Simulation summary

According to r²SCAN+rVV10, Tl2AsF5 (Cmcm, No. 63) has an electron DOS effective mass of 0.73 mₑ, an effective density of states at the conduction band edge at room temperature of 1.6e+19 per cm³, an energy separation to the next conduction band of 0.20 eV, a mh* of 2.5 mₑ, a density of states effective mass of holes of 2.7 mₑ and a hole effective density of states (Nv) at room temperature of 1.1e+20 per cm³.

According to r²SCAN+rVV10, TlICl (I4/mmm, No. 139) has an electron DOS effective mass of 1.1 mₑ, an effective density of states at the conduction band edge at room temperature of 3e+19 per cm³, an energy separation to the next conduction band of 2.21 eV, a mh* of 1.8 mₑ, a density of states effective mass of holes of 6.3 mₑ and a hole effective density of states (Nv) at room temperature of 3.9e+20 per cm³.